Simulation summary

According to r2SCAN meta-GGA, a Ga atom (bonded to 4 O; 2.82 Å from the defect) at interstitial H (charge +1; as a hydroxyl; nearest metals In at 2.8 Å, In at 2.8 Å, Ga at 2.8 Å, In at 2.9 Å and Ga at 2.9 Å) in amorphous InGaZnO4 of low density (4.75 g/cm³) (remark: such values missed their lab check; a learned potential made the glass) has a quadrupole coupling C_Q of ⁷¹Ga of 20.6 MHz and a field-gradient asymmetry η of 0.66.

According to transition-state theory on rev-vdW-DF2//r²SCAN+rVV10, the reaction HfCp(NMe2)3 → C11H22HfN3* + H* (by C-H scission; HfCp(NMe2)3 = (cyclopentadienyl)tris(dimethylamido)hafnium) at a full inhibitor layer of hexafluoroacetylacetone (enol) (bound by Hhfac → C5HO2F6* + ½ H2; 2.7 per nm²) on bare Cu(111) (1.48 nm² cell, gas at 10 Pa) (remark: not checked against measurements; a product has no bond to the surface, and might desorb; an unconfirmed saddle; the inhibitors move aside, over an unknown barrier; with estimated vibrations) has a log10 of the reverse rate constant in s⁻¹ (250 °C) of 0.7.

According to scalar-relativistic r²SCAN, an isolated pair of neutral Mg and P atoms (lowest electronic state found, head-on collision, by centre-of-mass energy) (remark: not checked against measurements) has a distance of closest approach (at 1000 eV) of 0.3768 Å and a distance of closest approach (at 3000 eV) of 0.231 Å.

At the scalar-relativistic r²SCAN level, a free pair of neutral chlorine and osmium atoms (pair potential normalized to the Coulomb repulsion of the bare nuclei, lowest electronic state obtained) (remark: not checked against measurements; lacks spin-orbit coupling, which matters here) shows a screening function (1.6 Å apart) of 0.000330, a screening function (1.8 Å apart) of -0.000163 and a screening function (2 Å apart) of -0.000373.

According to r2SCAN meta-GGA, a Zn atom (bonded to 4 O; 3.27 Å from the defect) at an O vacancy holding one H (charge -1; as H on metal; the missing O was bonded to 4 In; nearest metals In at 1.7 Å, In at 2.2 Å, In at 2.3 Å, In at 2.6 Å and In at 3.7 Å) in amorphous mixed oxide of indium, gallium and zinc in the atomic proportions 5:1:6 (remark: such values missed their lab check; a learned potential made the glass; it may ionize in a larger cell; metals trap two of the electrons, and in HSE06 such forms are almost never as stable as charge +1) has a quadrupole coupling C_Q of ⁶⁷Zn of -18.6 MHz and a field-gradient asymmetry η of 0.21.

At the r2SCAN meta-GGA level, Si DB with N_2O backbonding near the Si4O5N2/Si(001) interface (4.1 Å into the amorphous Si4O5N2 from interface 1, total charge 0, reaction: Si-F + H2O → Si-OH + HF) (remark: one path at one site in one model; an end point may not be fully relaxed; the path dips below its end; the products have a lower arrangement; not checked against measurements) shows an energy of the final state relative to the neutral passivated site alone and H2O in the gas of 0.60 eV.

According to r²SCAN ΔSCF on r²SCAN+rVV10 geometries, a surface Hf atom (bonded to 6 O, and to O of the adsorbate; 1.6 Å below the adsorbate-free surface's top heavy atom) beside intact adsorbed SiMe3(OEt) on hydroxylated m-HfO2(-111) with terminal and bridging OH coverages of 2.3 and 2.3 nm⁻² (adsorbed at a surface density of 0.76 × 10¹⁴ per cm²) (remark: its lab check passed, but had no case like this; its calibration, in a metal, may not carry over; less sure for a transition metal in a compound) has a core-level Hf 4f7/2 binding energy (from the vacuum level of the adsorbate-free surface, calibrated to one measured line) of 21.65 eV.

At the optB88-vdW//rev-vdW-DF2 level, the dissociation of adsorbed H2O into adsorbed OH and H on the Al/Sc-terminated Al3Sc(111) surface (remark: not checked against measurements) shows a reaction energy (each species adsorbed separately) of -1.26 eV.

According to LDA on r²SCAN+rVV10 geometries, a shorted thin-film capacitor of wurtzite-structured Al0.67Sc0.33N(0001) with Ti-terminated TiN(111) as top and bottom electrodes (8 cation planes thick, ordered alloy with zigzag chains of the rarer cation, at -2% biaxial strain, rock-salt TiN strained to fit the film, abrupt single-domain model) (remark: not checked against measurements; the electrode is strained by up to 7.5%) has an out-of-plane electric field in the film (negative if it opposes the polarization) of 5.9 MV/cm.

At the scalar-relativistic ωB97M-V level, a free pair of neutral chromium and niobium atoms (most stable electronic state found, E = 0 for the dissociated atoms) (remark: not checked against measurements) shows an interaction energy (1.2 Å apart) of 30.73 eV, an interaction energy (1.3 Å apart) of 16.22 eV, an interaction energy (1.4 Å apart) of 7.820 eV, an interaction energy (1.5 Å apart) of 3.324 eV, an interaction energy (1.6 Å apart) of 1.283 eV and an interaction energy (1.8 Å apart) of -0.613 eV.

According to scalar-relativistic PBE0, a free pair of neutral copper and krypton atoms (lowest state identified, atoms colliding head-on, vs. initial relative kinetic energy) (remark: not checked against measurements) has a distance of closest approach (at 1 eV) of 2.060 Å, a distance of closest approach (at 3 eV) of 1.806 Å, a distance of closest approach (at 10 eV) of 1.537 Å, a distance of closest approach (at 30 eV) of 1.289 Å, a distance of closest approach (at 100 eV) of 1.019 Å and a distance of closest approach (at 300 eV) of 0.803 Å.

At the r²SCAN+rVV10 level, 6-atom ruthenium nucleus on α-cristobalite SiO2(101) bearing 4.9 single (non-geminal) silanols per nm² (lowest-energy geometry found, no chemical reaction with the support) (remark: this method missed its lab check; may include a change of the surface itself; rests on an intact structure that is metastable against reacting with the surface) shows a binding energy per atom against isolated adatoms (positive if bound) of 2.85 eV, an energy per atom relative to the bulk metal of 3.06 eV, a binding energy per atom against free atoms (positive if bound) of 3.61 eV, an energy to split into adsorbed clusters of 4 and 2 atoms of 5.27 eV and an energy to split into adsorbed clusters of 3 and 3 atoms of 5.29 eV.

According to ωB97M-V/SMD//B3LYP-D4, the aqueous cleavage of the Si-O bond of Si(OH)F2-OSiH3 (a cluster model of SiO2) by H2O2 (keeping its O-O bond) (3 further explicit waters, etchant at 1 mol/L, an alternative to the lowest path found, associative path) (remark: this method missed its lab check) has a Gibbs energy barrier at 25 °C (largest rise from the reactants or any minimum reached first) of 69.3 kJ/mol.

At the rev-vdW-DF2 level, Al(CH3)Cp adsorbed on Al-terminated Al3Ta(110) shows a shortest bond from adsorbate Al to surface Ta of 2.70 Å, a shortest bond from adsorbate Al to surface Al of 2.73 Å, a shortest bond from adsorbate C to surface Al of 2.47 Å, a longest Al-C bond length within the adsorbate of 2.46 Å and a longest C-C bond length within the adsorbate of 1.45 Å.

According to r²SCAN on r²SCAN+rVV10 geometries, one CH4 molecule in OSG network (SiCOH) of composition Si27C18O45H54 with 1.5 silicon atoms per CH3 group (at the minimum-energy site of one simulation cell, centre 3.05 Å from the closest atom of the guest-free glass, closest contact H···H = 2.53 Å) (remark: not checked against measurements; the glass is a bond-switching model) has a solution energy (from the free gas, negative if bound) of -0.04 eV.

At the rev-vdW-DF2 on r²SCAN+rVV10 geometries level, one Xe atom in hydrogenated amorphous carbon (a-C:H) with 36% H (modelled as C96H54) (at one cell's bottleneck, in a ring of 24 C atoms, centred 1.79 Å from the nearest atom of the undisturbed glass, closest contact Xe to H 2.27 Å) (remark: not checked against measurements; the glass is a bond-switching model) shows a barrier to permeation (highest point of the easiest path through the glass, relative to the free gas) of 3.40 eV and a barrier to diffusion (highest point of the easiest path through the glass, relative to the lowest site) of 3.57 eV.

According to ωB97M-V/SMD//B3LYP-D4, the second transition state in the aqueous oxidation of the Si-Si bond of Si(OSiH3)2(SiH3)-SiH3 (a cluster model of silicon under its native oxide) by peracetic acid (3 further explicit waters, etchant at 1 mol/L, multistep oxidation; at this point: Si-O forms, Si-Si breaks and O-O breaks) has a Si-Si Wiberg bond order (bond to the leaving group) of 0.73, an intrinsic atomic orbital charge on the central Si of 1.16 e and an intrinsic atomic orbital charge on the leaving Si of 0.33 e.

According to r2SCAN meta-GGA, wurtzite AlN with Y on 8.33% of the cation sites ((0001) film at -1% biaxial strain, one quasi-random Al44Y4N48 cell) (remark: the same calculation in r2SCAN+rVV10 missed its lab check) has an electromechanical coupling kt² of 6.5 %.

According to HSE06 hybrid DFT, interstitial C in a stack of monoclinic HfO2(001) sandwiched between Ti3AlC(001) electrodes (7.5×10¹³ cm⁻² in the outer plane of the electrode at interface 1) (remark: one site in one model; run without spin; only its sign was checked against measurements) has a shift of the electron barrier (positive if the effective work function rises) of 0.02 eV.

At the r²SCAN on r²SCAN+rVV10 geometries level, a surface Ru atom (bonded to 6 Al and 4 Ru, and to O of the adsorbate; level with the adsorbate-free surface's top heavy atom) beside intact adsorbed Si(OEt)4 on pristine RuAl (110) facet (adsorbed at a surface density of 1.00 × 10¹⁴ per cm²) (remark: at best metastable, as a reacted form is lower) shows a Bader charge of Ru (ground state) of -1.54 e and a Bader charge of Ru (with the core hole, counting its charge) of -1.41 e.

According to r²SCAN + transition-state theory with r²SCAN vibrations, tetragonal SiZr2 in I4/mcm, #140 (off-stoichiometric, +0.2 at.% Si) (remark: this method missed its lab check on diffusion in compounds; a lower path may exist) has a Arrhenius activation energy at 300 °C of the net-transport (not tracer) diffusivity of Zr (along c) of 3.95 eV, a log10 of the net-transport (not tracer) diffusivity of Zr in cm²/s at 100 °C (along c) of -57.4, a log10 of the net-transport (not tracer) diffusivity of Zr in cm²/s at 300 °C (along c) of -38.7, a log10 of the net-transport (not tracer) diffusivity of Zr in cm²/s at 400 °C (along c) of -33.6, a prefactor of the net-transport (not tracer) diffusivity of Zr (along c) of 0.0001 cm²/s and an activation volume of the net-transport (not tracer) diffusivity of Zr (along c) of 0.98 atomic volumes.

According to HSE06 hybrid DFT, silicon-doped tetragonal-phase Hf0.5Zr0.5O2 (P42/nmc), doping level 3.12% of cation sites (0 GPa, Zr16Hf15SiO64 quasirandom supercell, single configuration) (remark: not checked against measurements; the tetragonal cell is distorted, and is tetragonal only on average) has a mean optical permittivity of 4.51.

According to PBE0-D3(BJ)//ωB97X-D3(BJ), the gas-phase ion-pair formation e⁻ + BMe(NH2)2 → B(NH2)2⁺ + CH3⁻ + e⁻ (remark: not checked against measurements) has a thermochemical threshold energy at 0 K of 10.30 eV.

At the LAK level, SrAg2Si2 in I4/mmm (r2SCAN structure) shows a ballistic conductance per area (across the (001) plane) of 0.536 ×10¹⁵ S/m², a ballistic conductance per area (across the (100) plane) of 0.453 ×10¹⁵ S/m², a ballistic conductance per area (across the (110) plane) of 0.451 ×10¹⁵ S/m², a ballistic conductance per area (across the (101) plane) of 0.468 ×10¹⁵ S/m² and a ballistic conductance per area (across the (111) plane) of 0.456 ×10¹⁵ S/m².